Simulation summary

HISS predicts that ScRhNiIn (space group No. 216) has a lowest optical-branch frequency at the BZ center (negative for an imaginary mode) of 132.4 cm⁻¹.
HSE06 hybrid DFT gives Pb2SnS3 (space group No. 59) a volume per atom of 26.8 A^3/atom.
GFN1-xTB (tight binding) gives InAl5As3P3 (space group No. 156) a volume per atom of 22.3 A^3/atom.
r2SCAN meta-GGA predicts that Sc6Ga2O (space group Fm-3m) has a formation energy from the elements of -1.06 eV/atom.